Compound; Space group; Method; Remark; Result
Pd3Te; No. 82; r2SCAN meta-GGA; the crystal is unstable; energy released in the reaction with solid sulfur 0.95 eV per S atom
dinickel boride (Ni2B); No. 140; r2SCAN meta-GGA; -; "energy released in the reaction with solid sulfur 0.68 eV per S atom; first-step mass gain due to S uptake 75.0 %"
palladosilicide (palladium silicide); -; r2SCAN meta-GGA; -; "energy released in the reaction with solid sulfur 0.53 eV per S atom; first-step mass gain due to S uptake 53.2 %"
Pd6Sn2Ge; No. 189; r2SCAN meta-GGA; -; "energy released in the reaction with solid sulfur 0.43 eV per S atom; first-step mass gain due to S uptake 13.5 %"
δ-dinickel silicide; -; r2SCAN meta-GGA; -; "energy released in the reaction with solid sulfur 0.68 eV per S atom; first-step mass gain due to S uptake 88.2 %"
HfFe2Pt5; No. 123; r2SCAN meta-GGA; the crystal is unstable; energy released in the reaction with solid sulfur 0.85 eV per S atom
Ni2SbTe; No. 187; r2SCAN meta-GGA; the crystal is unstable; energy released in the reaction with solid sulfur 1.51 eV per S atom
tulameenite (FePt2Cu); -; r2SCAN meta-GGA; -; "energy released in the reaction with solid sulfur 0.78 eV per S atom; first-step mass gain due to S uptake 25.2 %"